HfO2 in Pca21, F on O's site next to F on O's site, charge +1, spin 1/2, on the O site with 3 Hf at a mean 2.10 Å and the O site with 3 Hf at a mean 2.10 Å, about C1 symmetry, nucleus: O with 4 Hf at 2.12 to 2.22 Å, 2.12 Å from the atom with the most spin | hybrid DFT (HSE06) (remark: this charge is never the stable one; the electron may be partly the host's own) | principal component of A(¹⁷O) with the smallest absolute value: -2.11 MHz | oxygen-17 hyperfine interaction tensor eigenvalue with the middle absolute value: -2.86 MHz | ¹⁷O HFC principal value A_ii (greatest in magnitude): -25.8 MHz | core contribution to the ¹⁷O Fermi contact term: 5.05 MHz
α-Al2O3 in R-3c, Pt on Al's site, charge -2, spin 1/2, about C1 symmetry, nucleus: O with 4 Al at 1.86 to 1.99 Å, 2.82 Å from the atom with the most spin | hybrid DFT (HSE06) (remark: this charge is never the stable one) | principal component of A(¹⁷O) with the smallest absolute value: -3.40 MHz | oxygen-17 hyperfine interaction tensor eigenvalue with the middle absolute value: -3.49 MHz | ¹⁷O HFC principal value A_ii (greatest in magnitude): -7.68 MHz | core contribution to the ¹⁷O Fermi contact term: 0.79 MHz
monoclinic ZrO2 in P21/c, Al on Zr's site next to interstitial H, charge +1, spin 1/2, about C1 symmetry, nucleus: O with 3 Zr at 2.14 to 2.23 Å, with the most spin | hybrid DFT (HSE06) (remark: a lower, rearranged state exists) | principal component of A(¹⁷O) with the smallest absolute value: 66.0 MHz | oxygen-17 hyperfine interaction tensor eigenvalue with the middle absolute value: 66.7 MHz | ¹⁷O HFC principal value A_ii (greatest in magnitude): -288 MHz | core contribution to the ¹⁷O Fermi contact term: 102 MHz